Simulation summary

Ni2Ge in P63/mmc / HSE12+SOC / frequency of the lowest Γ-point optical mode (negative values denote imaginary frequencies): 95.90 cm^-1
Ta3Pb in P4/mmm / PET-OMAD-S (machine-learned potential) / frequency of the lowest Γ-point optical mode (negative values denote imaginary frequencies): 104.8 cm^-1
Ba2Mg2P2O in I4/mmm / MACE-MPA-0 (machine-learned potential) / frequency of the lowest Γ-point optical mode (negative values denote imaginary frequencies): 74.15 cm^-1
Ga2InAsSb2 in Imm2, +4.5% uniaxial strain along [001], other dimensions held / N12 / frequency of the lowest Γ-point optical mode (negative values denote imaginary frequencies): 49.64 cm^-1